Calculations on Sn2SSe [Pmm2] with PET-OMat-S (machine-learned potential) yield an energy of formation of -0.42 eV/atom.